DFT results

Calculations on Y diffusion by exchange with a vacancy in hexagonal MoP (#187) (on the Mo sublattice, in a pair with one Mo vacancy) with DFT-r2SCAN (remark: not checked against measurements; a structure wasn't relaxed in its final electronic state; activation energies built on it missed their lab check) yield a migration energy in the (001) plane of 4.05 eV, an upper bound on the barrier to 3D long-range migration, Em of 5.44 eV and a highest saddle-point energy for solute jumps, relative to the most stable solute–vacancy pair of 1.91 eV.
Calculations on the reaction Al(CH3)2* → Al(CH3)* + CH3* on Al-terminated NiAl(100) with r²SCAN+rVV10//rev-vdW-DF2 (remark: the same calculation in rev-vdW-DF2 missed its lab check) yield an activation energy from the adsorbed reactant of 0.16 eV.
Calculations on SiGe (F-43m) with Be replacing 3.12% of the Si atoms (7.3×10²⁰ cm⁻³) (ordered-alloy model without spin-orbit coupling, periodic arrangement of neutral dopant atoms, undoped bulk r2SCAN cell dimensions) with TASK on r²SCAN geometries (remark: not checked against measurements) yield a L-valley energy relative to the conduction band minimum in the undoped host of 0.541 eV and a doping-induced shift of the L valley relative to the conduction band edge of 0.012 eV.
With transition-state theory on HSE06//r²SCAN+rVV10 with r²SCAN+rVV10's prefactor, we obtain for a single Zn adatom on bare α-Al2O3(0001) (remark: the same calculation in r2SCAN+rVV10 missed its lab check on barriers) a jump rate per path along the easiest diffusion direction at 25 °C of 1e+11 s⁻¹.
With DFT-r2SCAN, we obtain for interstitial Y in a-SiOₓ with stoichiometry parameter x = 1.5 (charge state q = +1, lowest-energy site per supercell, averaged over supercells) (remark: this method missed its lab check; the glass is a bond-switching model) a nearest-neighbor distance of Y of 2.04 Å.
Calculations on the reaction SiN(CH3)2* + H* → HN(CH3)2* + Si* on Co/Si-terminated CoSi2(110) with harmonic transition-state theory on RPBE//rev-vdW-DF2 (remark: the saddle is only one stage's, and another may be higher; DFT didn't follow the whole path) yield a log10 of the site-normalized forward rate constant in s⁻¹ at unit coverages, 200 °C of 1.4, a log10 of the site-normalized forward rate constant in s⁻¹ at unit coverages, 300 °C of 3.4, a log10 of the site-normalized forward rate constant in s⁻¹ at unit coverages, 400 °C of 4.9 and a log10 of the reverse reaction rate per site in s⁻¹ at unit coverages and 300 °C of 9.3.
With optB88-vdW//rev-vdW-DF2, we obtain for MoCl5* on N(CH3)2-precovered Si-terminated t-MoSi2(112) (3.2 N(CH3)2 per nm²) (in-plane cell area 1.24 nm²) (remark: the same calculation in rev-vdW-DF2 missed its lab check on clean surfaces; an adsorbed state may be short-lived) a change in adsorption energy relative to the clean surface (positive = weaker binding) of 0.88 eV.
Calculations on gaseous PtCl2(PMe3) (name: dichloro(trimethylphosphine)platinum) with r²SCAN-D4//ωB97X-D3(BJ) (remark: not checked against measurements) yield an ionization energy without geometry relaxation of 7.95 eV, an adiabatic ionization energy of 7.76 eV, a vertical EA of 1.06 eV, an AEA of 1.62 eV and a vertical detachment energy of the anion of 2.75 eV.